First-principles data

r2SCAN gives Ti2BaO5(001) surface in C2 (remark: may be polar) an E_surf of 1.52 J/m^2.

r2SCAN predicts that Ga2Zn2S5(11-1) surface in P1 (remark: may be polar) has an E_surf of 0.71 J/m^2.

r2SCAN gives Pd6Ba9O2(10-12) surface in P-62m an E_surf of 0.39 J/m^2.

r2SCAN predicts that Sn15MoGe16Si32(201) surface in P-4 (remark: may be polar) has an E_surf of 1.22 J/m^2.

r2SCAN gives ordered Hg0.5Zn0.5SnP2(101) surface in I-4 (remark: may be polar) an E_surf of 0.75 J/m^2.

r2SCAN gives Bi2ThCa(100) surface in P4/mmm an E_surf of 0.68 J/m^2.

r²SCAN+rVV10 gives K2SbOF5(10-13) surface in P3_1 an E_surf of 0.32 J/m^2.

r²SCAN+rVV10 gives W2La5SrO12Cl5(100) surface in P-1 an E_surf of 0.59 J/m^2.

PBEsol predicts that WSi2(15-1) surface in C2/m has an E_surf of 2.26 J/m^2.

r²SCAN+rVV10 predicts that CdPbBr4(201) surface in P2_12_12_1 has an E_surf of 0.25 J/m^2.

r2SCAN gives K2La(NO3)5·2H2O(011) surface in Fdd2 an E_surf of 0.24 J/m^2.

r²SCAN+rVV10 gives antiperovskite SnBa3O(211) surface in Pm-3m an E_surf of 0.72 J/m^2.

PBEsol predicts that Al4Ca7Ge6(010) surface in Cmmm has an E_surf of 0.53 J/m^2.

r²SCAN+rVV10 gives Ta8Mn3S16(001) surface in Pmna an E_surf of 0.88 J/m^2.

r2SCAN predicts that the (100) surface of Zn8FeGa3O9N3 in P1 has an E_surf of 1.30 J/m^2.

r²SCAN+U gives NiCdSi2O6(110) surface in C2/c an E_surf of 1.03 J/m^2.

r2SCAN gives NbTh2AcO8(001) surface in I-42m an E_surf of 0.96 J/m^2.

r²SCAN+rVV10 gives In2MgSiP4(010) surface in Pc an E_surf of 0.76 J/m^2.

r²SCAN+rVV10 predicts that the (51-1) surface of Ba8Ga3 in C2/m has an E_surf of 0.48 J/m^2.

r2SCAN gives IrRuY2(114) surface in P4/mmm an E_surf of 1.82 J/m^2.

r2SCAN gives In8Rh8RuNi7Mg8(100) surface in I-4m2 (spin-paired calculation) an E_surf of 1.50 J/m^2.

r²SCAN+rVV10 gives the (01-12) surface of MgIn3As3Te in R3m an E_surf of 0.67 J/m^2.

r²SCAN+rVV10 gives ordered Sn0.1Ge0.9(010) surface in P2/c an E_surf of 1.21 J/m^2.

r2SCAN gives Re5WSc3(132) surface in Imma an E_surf of 2.88 J/m^2.

r2SCAN gives AcP(100) surface in Fm-3m an E_surf of 0.63 J/m^2.

r²SCAN+U gives V2Ni2PbO8(0001) surface in R-3 (remark: may be polar) an E_surf of 1.57 J/m^2.

r2SCAN gives the (021) surface of InPO4 in Pnma (remark: perhaps lowered by a distortion) an E_surf of 0.81 J/m^2.

r2SCAN predicts that Ti3Sc2Ge3(0001) surface in P6_3/mcm has an E_surf of 1.39 J/m^2.

r2SCAN gives Ga3Ni4Y2(041) surface in Cmce (spin-paired calculation) an E_surf of 1.47 J/m^2.

r²SCAN+rVV10 gives NbCs2I4F2(213) surface in I4/mmm an E_surf of 0.15 J/m^2.

r2SCAN predicts that AuTi2B(010) surface in Cmcm has an E_surf of 1.60 J/m^2.

r2SCAN gives Ni3CoSi6P2(0001) surface in R-3m (spin-paired calculation) an E_surf of 0.91 J/m^2.